[r2SCAN] FeO6RuSr2 (C2/m, no. 12), (11-2) surface plane: surface energy = 1.27 J/m²
[r2SCAN] half-Heusler lanthanum platinum bismuthide (F-43m, no. 216): volume = 27.8 Å³ per atom
[HSEsol] YNiSb (F-43m): formation energy = -1.12 eV per atom
[r2SCAN] Be2CaN2 (I4/mcm, no. 140): formation energy = -1.27 eV per atom
[r2SCAN+U] Co2GaF7 (P21/c): magnetic moment = 0.00 μB per atom
[HSE06] As2Cu11O16 (P-1, no. 2): calculated band gap = 1.94 eV
[r2SCAN] ScGaHfO5 (P2/m): volume = 12.7 Å³ per atom
[r2SCAN] Mn2IrAl (P4/mmm), (113) surface: work function = 4.53 eV